{"formula": "GaHf4Zn(1 0 1)", "sg": "P4/mcc", "case": "6.1 Å slab", "xc": "PET-OMat-S (machine-learned potential)", "surface energy [J/m²]": 1.71}
{"formula": "MoPtRh(1 1 0)", "sg": "I4mm", "case": "3.9 Å slab", "xc": "r2SCAN+SOC", "surface energy [J/m²]": 2.63}
{"formula": "KLaO6SnZr", "sg": "I-4", "xc": "TPSS", "remark": "doubtful: it includes the strain energy of another functional's geometry", "formation energy [eV per atom]": -2.71}
{"formula": "Sc2CoAl4Ge2", "sg": "I4/mmm", "case": "(100) surface, 6.0 Å film", "xc": "DFT (r2SCAN)", "mean distance to the nearest neighbour [Å]": 2.528, "distance between the film's outermost nuclei [Å]": 4.263, "shortest distance between two atoms [Å]": 2.338}
{"formula": "Mg2SiO4", "sg": "P-3m1", "case": "Fe substituting for Si, 1 in 6", "xc": "DD-r2SCANH", "calculated gap between filled and empty levels [eV]": 2.799, "net spin moment of the cell [μB]": 4, "largest spin moment on one atom [μB]": 3.815}
{"formula": "S4V5(1 0 1)", "sg": "I4/m", "case": "5.9 Å slab", "xc": "DFT-PBEsol", "surface energy [J/m²]": 1.81}
{"formula": "Al3Sc3Si2Zn", "sg": "P-62m", "xc": "MACE-MPA-0 (machine-learned potential)", "bulk modulus [GPa]": 96}
{"formula": "AlN2Ta(11-20)", "sg": "P3m1", "case": "9.3 Å slab", "xc": "DFT (r2SCAN)", "surface energy [J/m²]": 1.12}